* Co at the coherent twin boundary of a Σ3 (111)[1-10] symmetric tilt bicrystal of fcc Rh, substituting for Rh, 5.33 solute atoms per nm²: DFT-PBEsol magnetic moment of the Co solute 1.72 Bohr magnetons